Formula	Space group	Functional	Resistivity–mean free path product along the worst axis [×10⁻¹⁶ Ω m²]
MgIn5Te8	C2	r2SCAN+rVV10	169
TiTeS	P2$_1$/m	r2SCAN+rVV10	221
Sc2Fe2C3	C2/m	DFT (r2SCAN)	60.9
Y$_4$SiSe$_3$	Cmmm	DFT (r2SCAN)	21.5
Ti$_2$VNi	P4/mmm	DFT (r2SCAN)	19.5
CoIr	P2/m	DFT (r2SCAN)	23.2
La$_3$SbTe$_2$	P$\bar{3}$m1	r2SCAN+rVV10	21.2
ZrPd$_{12}$Cu$_6$	R$\bar{3}$	DFT (r2SCAN)	29.0